DFT results

According to r²SCAN, AcCFN2 [P2_1/m, No. 11] has an effective mass of electrons of 0.92 m_0. At the GGA-PBEsol level, Cs2Na4Rb2SSe3 [I4mm, No. 107] shows an effective mass of electrons of 0.24 m_0. At the rev-vdW-DF2 level, Hf2PtS6 [C2/m, No. 12] shows an effective mass of electrons of 1.13 m_0. According to r²SCAN+SOC, CdZn4SSe4 [I-4m2] has an effective mass of electrons of 0.13 m_0.